Calculated properties

| formula | system | method | remark | formation energy at the electrode Fermi level, referenced to Si and hcp Hf [eV] |
|---|---|---|---|---|
| Si on Hf's site in a stack of monoclinic HfO₂(001) between TiN(111) electrodes | 2.4 Å from the electrode surface plane at interface 1, coordinated by 6 O, 6.3×10¹³ cm⁻² | DFT (r2SCAN) | one site in one model; the defect moves or rebonds away from this site; not checked against measurements | 3.23 |